| Formula | Space group | Case | Method | Remark | Log10 of the diffusivity in m²/s (100 °C) | Log10 of the diffusivity in m²/s (400 °C) | Log10 of the diffusivity in m²/s (800 °C) | Activation energy of diffusion (Arrhenius slope at 400 °C) [eV] | Log10 of the diffusion prefactor D0 in m²/s (400 °C) |
|---|---|---|---|---|---|---|---|---|---|
| Mo2C | #60 | fluorine hopping between interstitial positions, along [001], the fastest diffusion direction | RPBE + harmonic transition-state theory on rescaled r2SCAN geometries and vibrations | not checked against measurements | -11.2 | -9.5 | -8.6 | 0.29 | -7.3 |